## LiBaLaTeO6 in No. 216
HSE03 results
calculated band-gap energy: 4.66 eV

## Zn2CdGa2GeO8 in No. 8, under uniaxial strain of -1% in the [010] direction
WC results
calculated band-gap energy: 0.54 eV

## In2AlSb3 in No. 119, -0.5% (001) biaxial strain
DFT (r2SCAN) results
calculated band-gap energy: 0.62 eV

## diarsenic pentaselenide in No. 43
PBE+D3(BJ) results
calculated band-gap energy: 1.21 eV